{"formula": "In4GaAsSb4", "sg": "Imm2", "xc": "BEEF-vdW", "softest optical mode frequency at q = 0 (negative if unstable) [cm-1]": 30.01}